DFT results

Within r2SCAN, a Ru2Rh3Pt4(1 0 0) slab (space group C2/m) (10.9 Å slab) is found to have a mean nearest-neighbour (NN) spacing of 2.627 Å, an extent of the slab's atomic coordinates along the surface normal of 10.11 Å and a shortest interatomic distance of 2.594 Å.
an Ag2In3Bi(1 1 0) slab (space group Fmm2) (4.9 Å slab) was studied in r2SCAN, where its mean nearest-neighbour (NN) spacing equals 2.845 Å, its extent of the slab's atomic coordinates along the surface normal equals 3.337 Å and its shortest interatomic distance equals 2.757 Å.
Within r2SCAN, a CoNi2Cu5(11-20) slab (space group R3m) (6.2 Å slab) is found to have a mean nearest-neighbour (NN) spacing of 2.410 Å, an extent of the slab's atomic coordinates along the surface normal of 4.931 Å and a shortest interatomic distance of 2.318 Å.
A (11-20) thin film of MgSc2Au4In (roughly 12 Å in thickness, a {110} face of the cubic parent, outermost indium substituted with gallium) was studied in PBEsol, where its mean nearest-neighbour (NN) spacing equals 2.784 Å, its thickness between the outermost atoms equals 9.508 Å and its shortest interatomic distance between a substituted site and the remainder of the film equals 2.787 Å.
Within r2SCAN, a ZrRhAu(1 1 0) slab (space group I4mm) (12.1 Å slab) is found to have a mean nearest-neighbour (NN) spacing of 2.678 Å, an extent of the slab's atomic coordinates along the surface normal of 9.900 Å and a shortest interatomic distance of 2.579 Å.
a Ni2Zr3Ge4(0 1 0) slab (space group C2/m) (4.0 Å slab) was studied in r2SCAN, where its mean nearest-neighbour (NN) spacing equals 2.454 Å, its extent of the slab's atomic coordinates along the surface normal equals 2.496 Å and its shortest interatomic distance equals 2.384 Å.
The (11-20) surface of NiPtO3 (space group R-3) (10.3 Å film) was studied in r2SCAN (remark: not the ground state), where its mean nearest-neighbour (NN) spacing equals 1.952 Å, its extent of the slab's atomic coordinates along the surface normal equals 9.568 Å and its shortest interatomic distance equals 1.816 Å.
Within r2SCAN, a delta′-dititanium nitride(1 0 1) slab (11.2 Å slab) is found to have a mean nearest-neighbour (NN) spacing of 2.012 Å, an extent of the slab's atomic coordinates along the surface normal of 9.895 Å and a shortest interatomic distance of 1.898 Å.
Within HSE06, lithium gallium sulfide (space group I-42d) (remark: doubtful: two programs disagree under PBEsol) is found to have a mean nearest-neighbour (NN) spacing of 2.319 Å.
a LaAuIn(1 1 0) slab (space group Pnma) (8.1 Å slab) was studied in r2SCAN, where its mean nearest-neighbour (NN) spacing equals 2.894 Å, its extent of the slab's atomic coordinates along the surface normal equals 6.965 Å and its shortest interatomic distance equals 2.719 Å.
Within r2SCAN, a PtCu4Ga(11-20) slab (space group P-3m1) (6.2 Å slab) is found to have a mean nearest-neighbour (NN) spacing of 2.480 Å, an extent of the slab's atomic coordinates along the surface normal of 4.606 Å and a shortest interatomic distance of 2.416 Å.
Within r2SCAN, a ZrNb3C2N2(1 1 0) slab (space group P4/mmm) (11.1 Å slab) is found to have a mean nearest-neighbour (NN) spacing of 2.171 Å, an extent of the slab's atomic coordinates along the surface normal of 9.201 Å and a shortest interatomic distance of 2.072 Å.
Within r2SCAN, a Pt2CuAl(1 0 0) slab (space group I4/mmm) (4.0 Å slab) is found to have a mean nearest-neighbour (NN) spacing of 2.542 Å, an extent of the slab's atomic coordinates along the surface normal of 2.259 Å and a shortest interatomic distance of 2.524 Å.
The (100) surface of Mg2Cd3Se2Te3 (space group I-4m2) (6.7 Å film) was studied in HSE06, where its mean nearest-neighbour (NN) spacing equals 2.685 Å, its extent of the slab's atomic coordinates along the surface normal equals 5.025 Å and its shortest interatomic distance equals 2.610 Å.
Within r2SCAN, a PdNiSn4(1 0 1) slab (space group P4/mmm) (11.0 Å slab) is found to have a mean nearest-neighbour (NN) spacing of 2.678 Å, an extent of the slab's atomic coordinates along the surface normal of 9.199 Å and a shortest interatomic distance of 2.593 Å.
an Y4CoPd(0 0 1) slab (space group C2/c) (10.2 Å slab) was studied in r2SCAN, where its mean nearest-neighbour (NN) spacing equals 2.692 Å, its extent of the slab's atomic coordinates along the surface normal equals 8.846 Å and its shortest interatomic distance equals 2.542 Å.